- Ag2ZnIn (I4/mmm, #139), gold at the silver position, 1/16 substitution: HSE03 density of states within about 0.4 eV of the Fermi level 0.258 states/eV per atom
- CuFeSe2 (P-42m, #111), neutral copper monovacancy (6-fold site), periodic cell with 32 atoms: GGA-PBEsol density of states within about 0.4 eV of the Fermi level 0.425 states/eV per atom, net spin moment of the cell 0.000 μB, largest spin moment on one atom 2.815 μB